DFT results

* elementary step CHCHO* + * → C$_2$H$_2$* + O* on Ru(10$\bar{1}$5): harmonic transition-state theory on r2SCAN+rVV10//rev-vdW-DF2 (remark: the same calculation in rev-vdW-DF2 missed its lab check on barriers) log10 of the rate constant of the forward reaction in s⁻¹ at 200 °C 5.8, log10 of the rate constant of the forward reaction in s⁻¹ at 300 °C 7.0, log10 of the rate constant of the forward reaction in s⁻¹ at 400 °C 7.9, common logarithm of the rate constant of the back reaction in s⁻¹ per site, at 300 °C and unit coverages -4.4
* gaseous BClBr⁺, singlet, cation of: bromochloroboron: ωB97X-D3(BJ) net Hirshfeld charge on the B atom 0.38 e, net Hirshfeld charge on the Cl atom 0.27 e, net Hirshfeld charge on the Br atom 0.35 e
* Al(N(CH$_3$)$_2$)2I/γ-TiAl(110) (Al-terminated): detailed balance with unit sticking on r2SCAN+rVV10//rev-vdW-DF2 (remark: the same calculation in rev-vdW-DF2 missed its lab check on binding energies; the slab's lower magnetic state isn't used) log10 of the desorption rate constant in s⁻¹ at 200 °C -12.0, log10 of the desorption rate constant in s⁻¹ at 300 °C -6.4, log10 of the desorption rate constant in s⁻¹ at 400 °C -2.5
* bare TiN(100) surface, ordered monolayer of the thiol C11H24OS (R-SH → RS* + ½ H2, R = 11-hydroxyundecyl), 3.74 molecules per nm², 1 per cell: rev-vdW-DF2 (remark: this kind of calculation missed its lab check; such changes were mostly too negative) work-function modification Δϕ due to the coating 0.79 eV
* gas-phase dissociative ionization e⁻ + Ga(NEt2) → Ga⁺ + NEt2 + 2 e⁻: PBE0-D3(BJ)//ωB97X-D3(BJ) (remark: not checked against measurements) reaction threshold energy from thermochemistry at 0 K 9.02 eV
* low-density amorphous InGaZnO$_4$ (5.24 g/cm³), Zn atom (bonded to 5 O; to 4 O without the defect; 2.46 Å from the defect) at interstitial H (charge -1; as a hydroxyl; nearest metals Ga at 2.4 Å, Zn at 2.5 Å, Zn at 2.5 Å, In at 2.6 Å and In at 3.1 Å): HSE06 on r2SCAN geometries (remark: such values missed their lab check; a learned potential made the glass; metals trap two of the electrons, and in HSE06 such forms are almost never as stable as charge +1; includes a lasting rearrangement of the glass) ⁶⁷Zn NQCC (C_Q) 33.8 MHz
* amorphous In-Zn mixed oxide with a molar In-to-Zn ratio of 1:1, O atom (bonded to 3 In and 1 Zn; 3.41 Å from the defect) at an O vacancy holding one H (charge -1; as H on metal; the missing O was bonded to 2 In and 1 Zn; nearest metals In at 1.6 Å, In at 1.8 Å, Zn at 2.3 Å, In at 3.2 Å and In at 3.3 Å): HSE06 on r2SCAN geometries (remark: such values missed their lab check; a learned potential made the glass; the structure isn't a minimum in HSE06; it may ionize in a larger cell; metals trap two of the electrons, and in HSE06 such forms are almost never as stable as charge +1; the sign means little, as η is near 1) ¹⁷O quadrupole coupling constant (C_Q) -1.32 MHz
* elementary step cyclo[C(CHCH)CHCHCHCH]* + O* -> cyclo[C(CHC)CHCHCHCH]* + OH* on the Co(0001) surface: rev-vdW-DF2 (remark: this method missed its lab check; close to its periodic image, so may depend on the cell's size) E$_a$ relative to separately adsorbed reactants 1.25 eV
* OH-terminated amorphous HfO$_2$ (6.7 OH nm⁻²), H2O adsorbed on a full inhibitor layer of 3-hexyne (bound by hexyne + H* → C6H11*; 2.5 per nm²), 1.19 nm² cell: r2SCAN+rVV10 (remark: one patch of a glass that a learned potential made) change in the cell's dipole moment on adsorption (positive if its positive end points outward) -0.06 e Å, zero-point energy correction to the adsorption energy 0.11 eV, harmonic adsorption entropy at 250 °C and 1 bar -154 J/(mol K)
* SiH3(NMe2) adsorbed on α-quartz SiO2(0001) with 9.7 geminal silanols per nm², coverage 0.70 per nm², intact: r2SCAN+rVV10 min. d(H···N), H-bond with surface O-H as the donor 1.61 Å, largest change in Si-N bond length on adsorption 0.044 Å, largest change in C-N bond length on adsorption 0.020 Å
* loss of one Cl atom from adsorbed SiClF$_2$ to the surface, forming SiF$_2$* and Cl*, on Si-terminated Mo$_5$Si$_3$(110): harmonic transition-state theory on RPBE//rev-vdW-DF2 log10 of the rate constant of the forward reaction in s⁻¹ at 200 °C 10.9, log10 of the rate constant of the forward reaction in s⁻¹ at 300 °C 11.3, log10 of the rate constant of the forward reaction in s⁻¹ at 400 °C 11.5, common logarithm of the rate constant of the back reaction in s⁻¹ per site, at 300 °C and unit coverages 5.8
* substitutional F on the O site in the TiN(001)/m-HfO$_2$(010)/TiN(001) MIM stack, O-rich by 3.7 per nm², 10.0 Å from the electrode's outer plane at interface 1, in the monoclinic HfO2, at a site bonded to 3 Hf, 9.4×10¹³ per cm²: DFT (r2SCAN) (remark: one site in one model; includes a wider rearrangement of the stack; not checked against measurements) E$_f$(E$_F$,electrode) relative to molecular F$_2$ and molecular O$_2$ -0.15 eV
* Cu2O(100) with 5.6 bridging OH per nm² (a model of copper's native oxide), reaction C2H5O* + H2 → EtOH + H* at a full inhibitor layer of ethanol (bound by EtOH + OH* → C2H5O* + H2O; 5.6 per nm²), 1.43 nm² cell: r2SCAN+rVV10 zero-point energy correction to the transition-state energy relative to the separated reactants 0.11 eV
* heavily C-doped Si$_3$Ge (P-4m2) with 2.08% substitution on the Si sublattice (7.5×10²⁰ cm⁻³), ordered alloy, periodic array of neutral dopants, site beside 4 Si, at the undoped r2SCAN lattice, site symmetry -42m, no spin-orbit coupling: DFT (r2SCAN) (remark: not checked against measurements; another form is close in energy, and other methods may prefer it) conduction band velocity renormalization v/v$_{undoped}$ at the nominal Fermi level for one electron per dopant (corrected for Brillouin-zone folding) 0.95, fraction of spectral weight remaining in the unfolded conduction band at the one-electron-per-dopant filling level 92 %, fraction of conduction-band weight on carbon at the level one electron per dopant would fill to 1.7 %, fraction of the conduction band on the replaced host atom prior to doping, at the filling level for one electron per dopant 1.5 %
* single Na interstitial in borosilicate glass containing four B per 15 Si atoms, charge +1, mean over cells: PBEsol on r2SCAN geometries (remark: not checked against measurements; the glass is a bond-switching model) barrier for 10 Å migration out of its deepest site 0.47 eV
* a-Si$_3$N$_4$ with an areal density of 4.3 per nm² for NH$_2$ and 4.3 per nm² for NH, reaction N-H* + SiH2(NEt2)2 → N-SiH(NEt2)2* + H2 (SiH2(NEt2)2 = bis(diethylamino)silane), 2.33 nm² cell, gas at 10 Pa: transition-state theory on r2SCAN+rVV10 (remark: this method missed its lab check on sticking probabilities; its edge-sharing tetrahedra may be unusually reactive; one patch of a glass that a learned potential made; the slab has a lower form; with estimated vibrations) log₁₀ of the net reaction rate per surface site (s⁻¹) at 150 °C, side reactions ignored -9.2, log₁₀ of the net reaction rate per surface site (s⁻¹) at 250 °C, side reactions ignored -8.0, log₁₀ of the net reaction rate per surface site (s⁻¹) at 350 °C, side reactions ignored -7.1, log₁₀ of the net reaction rate per surface site (s⁻¹) at 450 °C, side reactions ignored -6.5